## Al41V4 (space group F-43m)
r2SCAN results
average QTAIM atomic volume of V: 15.2 Å³
average QTAIM atomic volume of Al: 16.5 Å³

## VNb4Si3 (space group I4/mcm)
r2SCAN results
dNN(Si–Si): 2.47 Å
dNN(V–V): 2.47 Å
first-neighbor distance r(V–Si): 2.53 Å
first-neighbor distance r(Nb–Si): 2.64 Å

## Tl6Hg3Se2S (space group C2/m)
r²SCAN+rVV10 results
ΔHf: -0.3 eV/atom

## Ba4PNI2 (space group P2/m)
r²SCAN + SOC results
valence-band spin splitting Δv: 0.00 meV
valence-band spin-splitting coefficient α: 0.00 eV Å
spin-orbit-induced spin splitting in the conduction band: 0.00 meV
linear spin-splitting coefficient of the conduction band: 0.00 eV Å

## W3Mo3Al2 (space group R32)
r2SCAN results
intraband plasma frequency: 4.27 eV
rms electron group velocity at EF: 4.81 ×10⁵ m/s
ρ0 × λ: 13.7 ×10⁻¹⁶ Ω m²
lowest Drude plasma frequency: 4.27 eV
maximum Drude plasma frequency: 4.28 eV
resistivity–mean free path product along the best axis: 13.6 ×10⁻¹⁶ Ω m²

## IrMgKCl6 (space group P-31c)
r²SCAN+rVV10 results
energy above the hull (EAH): 26 meV atom⁻¹
cohesion energy: 3.61 eV/atom
density ρ: 3.34 g/cm³
spin-orbit-corrected formation energy per atom: -1.595 eV/atom

## NH4HS2O7 (space group P21/c)
r²SCAN+rVV10 results
effective hole mass parallel to b: 18 mₑ
mh at 8° to the (001) plane normal: 26 mₑ
m* of holes at 8° from the a-axis: 31 mₑ

## Pt3Rh3B2 (space group Cmcm)
r2SCAN results
DOS at EF: 0.65 per eV per atom

## Ti2FeCoSb2 (space group R3m)
r2SCAN results
cell volume per atom: 17 Å^3/atom

## LaRh2Ga9 (space group P6/mmm)
r2SCAN results
reflectance (λ = 450 nm): 65 %
reflectance (λ = 550 nm): 64 %
reflectance (λ = 633 nm): 65 %
reflectance (λ = 650 nm): 65 %

## GdLa15O24 (space group C2)
r2SCAN results
number of 5d electrons per lanthanum atom in filled states: 1.2
VBM-referenced center of mass of the occupied La 5d partial DOS: -1.59 eV
number of 4f electrons per lanthanum atom in filled states: 0.2
VBM-referenced center of mass of the occupied La 4f partial DOS: -0.76 eV
number of 5d electrons per gadolinium atom in filled states: 1.2
VBM-referenced center of mass of the occupied Gd 5d partial DOS: -1.56 eV

## TiNbPd (space group P4/nmm)
r2SCAN results
CIELAB lightness L*: 82
a* value: -2
yellowness (b*): 4
chroma in the CIE L*a*b* colour space: 4